Formula & Symmetry & System & Theory & Remark & Result \\
\hline
rock-salt NpSe & - & (110) surface, 12.1 Å film & PBEsol & - & computed band gap 0.00 eV \\
Mg4La2PtPd & Amm2 & (010) surface, 6.4 Å film & r2SCAN & - & surface energy 1.01 J/m2 \\
KNaMg2Bi2 & P4mm, no. 99 & neutral Mg_Na defect, 24-atom cell, from the pure elements & PET-OMat-S (machine-learned potential) & - & formation energy 1.08 eV \\
RaI2Br2 & P1 & - & r2SCAN & - & mean distance from Br to its nearest neighbour 2.784 Å \\
ScCoBN & P4/nmm, no. 129 & (100) surface, 9.9 Å film & vdW-DF3-opt2 & - & density of states within about 0.2 eV of the Fermi level 0.456 states/eV per atom \\
Bi2O2ClBr & P4mm, no. 99 & - & rev-vdW-DF2 & - & computed widest gap near the Fermi level 2.345 eV; computed gap between filled and empty levels 2.345 eV \\
zircon-type ScAsO4 & I41/amd, no. 141 & (110) surface, 9.5 Å film & LDA & - & surface energy 1.08 J/m2 \\
InGa4Al3N8 & Pm, no. 6 & neutral Ga_In defect, 64-atom cell & SCAN+rVV10 & - & computed widest gap near the Fermi level 2.467 eV; computed gap between filled and empty levels 2.467 eV \\
Re2SSeTe2 & - & As_S defect in a sheet, 1 in 6 & r2SCAN & - & work function 5.12 eV \\
CrSeBr & P3m1, no. 156 & free-standing 2D crystal, 3 layers & rMS-RPBEl & - & net magnetic moment 1.00 μB/atom \\
Ti4Ru3Cu & Pmmm & Hf substituting for Ti (next to 4 Cu and 4 Ru), 1 in 16 & PBEsol & - & substitution energy 0.14 eV \\
NaAg2SbBr6 & R3, no. 146 & neutral Ag_i defect, 30-atom cell & PBEsol & doubtful: the moment doesn't fit the electron count, so bands are partly filled on this k-mesh & net spin moment of the cell 0.778 μB; largest spin moment on one atom 0.122 μB \\
Sb2OS2 & Cmc21 & (100) surface, 7.7 Å film & PBEsol & doubtful: the cells may differ in a second way, such as a distortion that only some of them made, so their differences needn't come from the stated change & ionization energy 5.09 eV \\
InBi & P63mc & (11-20) surface, 4.7 Å film & HSE06 & - & ionization energy 4.89 eV \\
Ba4CaF10 & I4/m & neutral Ba vacancy, 30-atom cell & optB88-vdW & - & computed widest gap near the Fermi level 5.831 eV; computed gap between filled and empty levels 0.446 eV \\
KRuO4 & I41/a & Sr substituting for K, 1 in 4 & HSE06 & - & density of states within about 0.4 eV of the Fermi level 0.158 states/eV per atom; spin polarisation near the Fermi level 98.67 %; net spin moment of the cell 5 μB; largest spin moment on one atom 0.621 μB \\
rhombohedral SmOF & - & - & PBEsol & - & density of states within about 0.2 eV of the Fermi level 2.128 states/eV per atom; spin polarisation near the Fermi level 100 %; largest spin moment on one atom 4.940 μB \\
MgRhCoSi & F-43m, no. 216 & (110) surface, 6.2 Å film & MACE-MPA-0 (machine-learned potential) & - & surface energy 1.35 J/m2 \\
Hf2Ir2Co2InGa & P-4m2 & neutral Ir-on-Hf antisite (site 1 of 2), 32-atom cell & PBEsol & - & mean outward shift of the defect site's first shell of neighbours -0.059 Å; largest shift of a host atom 0.081 Å \\
KOsOBr4 & - & Na substituting for K in a sheet, 1 in 4 & HSE06 & - & largest spin moment on one atom 0.205 μB \\
Sc2PbZrO6 & Pmn21, no. 31 & S_O defect (site 1 of 4), 1 in 24 & OFR2 & doubtful: it includes the strain energy of another functional's geometry & substitution energy 3.48 eV \\
Ir2CoNi & I4/mmm, no. 139 & - & MACE-MPA-0 (machine-learned potential) & - & elastic constant C44 193.0 GPa; Poisson's ratio (Hill average) 0.281 \\
In3Al2As4Sb & Imm2, no. 44 & - & r²SCAN+SOC & - & mean electron effective mass 0.06 m_e \\
ZrTi3CrC5 & R3m, no. 160 & - & r2SCAN & - & lattice constant a 3.083 Å; lattice constant c 37.52 Å \\